Task: estimate the RPBE//rev-vdW-DF2 result for the reaction H$_2$* + F* → HF* + H* on Mo(110) precovered with 10.7 F per nm² (periodic surface cell of 1.12 square nanometres) (remark: an adsorbed state may be short-lived; the layer rearranges into a higher form than its reference, and a lower one may exist; the layer has a lower arrangement that the search missed).
Answer: transition-state energy relative to the separately adsorbed reactants 1.09 eV

Q: What does RPBE//rev-vdW-DF2 give for the reaction H2O* + O* → 2 OH* on Ru(0001) precovered with 11.8 O per nm² (periodic surface cell of 1.02 square nanometres) (remark: the layer rearranges into a higher form than its reference, and a lower one may exist)?
A: The transition-state energy relative to the separately adsorbed reactants is 1.21 eV.